Computed values

We ran r2SCAN+rVV10//rev-vdW-DF2 on CH2C(O)CHC(O)CHO* + O* → CH2C(O)CHC(O)CO* + OH* on Cu(111) (remark: not checked against measurements) and found that its surface reaction energy ΔE, each adsorbate in its own cell is 0.17 eV.
When the gas-phase dissociative electron attachment e⁻ + RuCpEt(CO)2 → RuCp(CO)2⁻ + C2H5 is calculated with ωB97M-V//ωB97X-D3(BJ) (remark: not checked against measurements), the thermodynamic energy threshold E_thr at 0 K is 0.48 eV.
When the reaction OH* + Hacac → acac* + H2O (Hacac = acetylacetone (enol)) on a-HfO2 (6.7 OH/nm²) (1.19 nm² of surface per supercell) is calculated with HSE06-D3(BJ)//r2SCAN+rVV10 (remark: not checked against measurements; one patch of a glass that a learned potential made), the adsorbed-product state energy with respect to the isolated reactants is -1.24 eV, the ΔE_rxn (separated reactants → separated products) is -0.63 eV and the energy of desorption of the volatile product is 0.61 eV.
We ran rev-vdW-DF2 on double-layer α-In2Se3 with an AbBcA lower layer (4-fold side down) and a BaCcB upper layer (4-fold side up) (stacking written from the bottom layer up, anion sites capitalized, field D/ε0 applied normal to the layers, positive toward the top, no relaxation in the field, top vacuum referenced to bottom vacuum after subtracting the applied potential ramp) (remark: not checked against measurements) and found that its electrostatic potential step at D/ε0 = 2 V/nm is 3527.4 mV.
We ran LAK on r2SCAN geometries on an In atom (with a share of the trapped electrons; neighbours O at 2.08, 2.14 and 2.23 Å; nearest metal In at 2.83 Å; 1.76 Å from the defect) at an O vacancy (charge 0; the missing O was bonded to 3 In; nearest metals In at 1.8 Å, In at 1.9 Å, In at 2.7 Å, Zn at 3.0 Å and Zn at 3.3 Å) in amorphous In-Zn oxide (In:Zn = 1:1) (remark: such values missed their lab check, which had only other elements; a learned potential made the glass; the sign means little, as η is near 1) and found that its ¹¹⁵In NMR quadrupolar coupling parameter C_Q is -280 MHz and its quadrupolar asymmetry is 0.94.
We ran ωB97M-V/SMD//B3LYP-D4 on the second transition state in the aqueous cleavage of the Si-N bond of Si(NHSiH3)2F-NHSiH3 (a cluster model of silicon nitride) by water (helped by ethylenediamine) (3 further explicit waters, etchant at 1 mol/L, associative path; at this point: H transfer) and found that its Wiberg bond index of the Si–N bond to the leaving group is 0.75, its charge of the central Si in Knizia's intrinsic atomic orbital scheme is 1.76 e and its IAO-derived partial atomic charge on the N being displaced is -1.18 e.
When gaseous RuBr3 (name: ruthenium tribromide) is calculated with r2SCAN-D4//ωB97X-D3(BJ) (remark: not checked against measurements), the vertical ionisation energy (VIE) is 8.84 eV, the electron affinity at the fixed neutral geometry is 2.82 eV, the adiabatic electron affinity is 3.44 eV and the anion VDE is 3.74 eV.
When the gas-phase dissociative ionization e⁻ + GaBr3(PMe3) → GaBr2(PMe3) + Br⁺ + 2 e⁻ is calculated with ωB97M-V//ωB97X-D3(BJ) (remark: not checked against measurements), the thermodynamic energy threshold E_thr at 0 K is 15.49 eV.